Computed values

gaseous Pt(MeCp)HMe2, name: hydridodimethyl(methylcyclopentadienyl)platinum by ωB97X-D3(BJ) => shortest distance from the central platinum atom to a ligand carbon atom 2.055 Å, maximum Pt–C distance (central atom to ligand) 2.323 Å, Pt–H interatomic distance (central atom to ligand) 1.545 Å, angle between two Pt–C bonds 86 degrees, smallest angle between Pt–C and Pt–H bonds at the same Pt atom 82 degrees, maximum C-Pt-H angle 83 degrees